Task: estimate the r2SCAN result for a Sr_U center in UWB₄ [#65] (on 1 of 4 sublattice sites) (remark: doubtful).
Answer: total spin magnetic moment of the cell 5.837 μ_B

Q: What does TASK give for a Ru_Mn center (site 2 of 2) in γ-MnP₄ (on 1 of 8 sublattice sites)?
A: The total spin magnetic moment of the cell is 1 μ_B and the largest on-site spin moment is 1.108 μ_B.

Q: What does LDA+U give for a Pb_Ti center in CaTiF₅ [#15] (with 25% lead)?
A: The total spin magnetic moment of the cell is 2 μ_B and the largest on-site spin moment is 0.895 μ_B.

Task: estimate the r2SCAN result for Cu substituting for Zn in Be3ZnSe4 [P-43m] (1 in 8).
Answer: total spin magnetic moment of the cell 1 μ_B and largest on-site spin moment 0.296 μ_B

Q: What does PBEsol give for a Sn_Bi center in a sheet of BiSb₃S₃Te₃ (on 1 of 4 sublattice sites) (remark: doubtful)?
A: The total spin magnetic moment of the cell is 0.476 μ_B and the largest on-site spin moment is 0.066 μ_B.

Task: estimate the r2SCAN result for a Hg_Ag center in KAgF₄ [#140] (on 1 of 4 sublattice sites).
Answer: total spin magnetic moment of the cell 1 μ_B and largest on-site spin moment 0.352 μ_B

Task: estimate the TASK result for a Na_W center (site 2 of 2) in monoclinic WO₃ [#14] (on 1 of 8 sublattice sites).
Answer: total spin magnetic moment of the cell 3 μ_B and largest on-site spin moment 1.184 μ_B

Q: What does vdW-DF2 give for a Mo_V center in Ni₃V₂O₈ [#64] (on 1 of 4 sublattice sites)?
A: The total spin magnetic moment of the cell is 11 μ_B and the largest on-site spin moment is 1.487 μ_B.

Task: estimate the PBEsol result for a Si_Ge center in La₂NiGeO₆ [#12] (on 1 of 4 sublattice sites) (remark: not the ground state).
Answer: total spin magnetic moment of the cell 8 μ_B and largest on-site spin moment 1.554 μ_B

Q: What does mBEEF give for a Vac_Ag⁰ center (site 1 of 2) in Ag₂TlBiCl₆ [#146] (periodic cell with 30 atoms) (remark: doubtful: the moment doesn't fit the electron count, so bands are partly filled on this k-mesh)?
A: The total spin magnetic moment of the cell is 0.681 μ_B and the largest on-site spin moment is 0.155 μ_B.

Task: estimate the r²SCAN+D3(BJ) result for a Si_P center (site 4 of 4) in In₃Al₃P₄As₂ [#156] (on 1 of 12 sublattice sites) (remark: doubtful).
Answer: total spin magnetic moment of the cell 0.000 μ_B and largest on-site spin moment 0.000 μ_B

Q: What does r²SCAN+D3(BJ) give for a Vac_P⁰ center (site 2 of 2) in ordered Sr₂PCl₀.₅Br₀.₅ [#10] (periodic cell with 32 atoms) (remark: doubtful)?
A: The total spin magnetic moment of the cell is 0.000 μ_B and the largest on-site spin moment is 0.000 μ_B.